| Compound | Space group | System | Functional | Remark | Result |
|---|---|---|---|---|---|
| Hg2Zn3Se2Te3 | #8 | point defect O_i⁰, 30-atom supercell | r2SCAN | - | displacement d_max of the most displaced host atom 0.438 Å |
| Y6AgAuZn4 | I4/mmm | - | r2SCAN | - | 589 nm reflectivity 52.16 %; n at 589 nm 2.708; optical extinction coefficient at a wavelength of 589 nm 2.982; n at 193 nm 1.562; optical extinction coefficient at a wavelength of 193 nm 1.824 |
| MgTi4S8 | #166 | point defect Se_S (4-fold site), 3.12% Se-doped | PBEsol | - | DOS within ~0.4 eV of E_F 0.436 states/eV per atom |
| HfSn4S2Se8 | P3m1 | Pb substituting for Sn (site 2 of 4), 1 in 12 | rev-vdW-DF2 | - | computed largest E_g near the Fermi energy 0.259 eV; computed energy separation between the highest filled and lowest empty states 0.259 eV |
| La4H11F | Cm | - | r2SCAN | - | heat of formation -1.0 eV/atom |
| Cu2ZnO3 | #59 | (100) surface plane, 5.9 Å slab | WC | - | computed band gap 0.0 eV |
| AuCu3In | #74 | (001) surface plane, 12.7 Å slab | GAM | - | work function φ 4.1 eV |
| Ga4N3As | Pm | neutral Ga vacancy (site 2 of 4), 32-atom cell, from the pure elements | r²SCAN+D4+SOC | doubtful: it includes the strain energy of another functional's geometry | formation energy 2.9 eV |